Task: estimate the LDA result for SnPt2Se6 (P-3m1) (remark: doubtful: it relaxed to a cell whose proportions differ from the given one's by over 8%).
Answer: electronic density of states near the Fermi level (within about 0.4 eV) 0.243 states/eV per atom

Task: estimate the r²SCAN result for the point defect Ge(W)⁰ (next to 10 Si) in ordered WGe0.25Si1.75 (No. 38) (24-atom cell).
Answer: electronic density of states near the Fermi level (within about 0.4 eV) 0.271 states/eV per atom

Task: estimate the PBE result for the point defect C(N)⁰ in Zr3CN (No. 161) (30-atom cell).
Answer: electronic density of states near the Fermi level (within about 0.4 eV) 0.624 states/eV per atom

Task: estimate the PW91 result for the point defect Si(i)⁰ in PtPdSi (No. 216) (24-atom cell).
Answer: electronic density of states near the Fermi level (within about 0.4 eV) 0.492 states/eV per atom

Task: estimate the PBE result for the point defect C(N) (site 5 of 6) in Mo7CrN8 (No. 8) (1 in 16).
Answer: electronic density of states near the Fermi level (within about 0.4 eV) 0.447 states/eV per atom

Task: estimate the WC result for InAs (No. 166) (under +0.8% of biaxial strain in the (111) plane).
Answer: electronic density of states near the Fermi level (within about 0.4 eV) 0.523 states/eV per atom

Q: What does PBE give for the point defect V(Si)⁰ (site 2 of 7) in Ta2W2GeSi7 (No. 44) (24-atom cell)?
A: The electronic density of states near the Fermi level (within about 0.4 eV) is 0.378 states/eV per atom.

Task: estimate the SCAN result for Nb2CN (No. 123).
Answer: electronic density of states near the Fermi level (within about 0.4 eV) 0.431 states/eV per atom

Task: estimate the PBEsol result for Pt6NiPdSi8 (No. 6).
Answer: electronic density of states near the Fermi level (within about 0.4 eV) 0.257 states/eV per atom and alloy formation enthalpy from the Pmc21 parent compounds Pt3NiSi4 and Pt3PdSi4 1.144 meV/atom

Q: What does PBE+D3 give for the point defect As(C) in In4CN3 (No. 221) (1 in 4)?
A: The electronic density of states near the Fermi level (within about 0.4 eV) is 0.302 states/eV per atom.

Task: estimate the r²SCAN result for Sb substituting for Si (site 5 of 5) in Si5Ge2Sn3 (Cm) (20% Sb).
Answer: electronic density of states near the Fermi level (within about 0.4 eV) 0.289 states/eV per atom

Q: What does PBE give for Ga2Sc2PN3 (No. 139) (remark: doubtful)?
A: The electronic density of states near the Fermi level (within about 0.4 eV) is 0.184 states/eV per atom.

Task: estimate the LDA result for MoVS2Se2 (No. 156).
Answer: electronic density of states near the Fermi level (within about 0.4 eV) 0.383 states/eV per atom, spin polarisation near the Fermi level -9.46 % and largest local magnetic moment (spin contribution) 0.407 μ_B

Task: estimate the PBEsol result for a neutral Pt interstitial in PtCuAl4 (P4/mmm) (24-atom cell).
Answer: electronic density of states near the Fermi level (within about 0.4 eV) 0.329 states/eV per atom

Q: What does r2SCAN+rVV10 give for the point defect Sc(Nb) in NbMoSe3Te (No. 156) (1 in 4) (remark: doubtful: the average over energy may be far from the value at the Fermi level itself, and can even change the other way)?
A: The electronic density of states near the Fermi level (within about 0.4 eV) is 0.304 states/eV per atom.

Q: What does PBE give for Mg substituting for In in YInN2 (P4/mmm) (1 in 8)?
A: The electronic density of states near the Fermi level (within about 0.4 eV) is 0.193 states/eV per atom.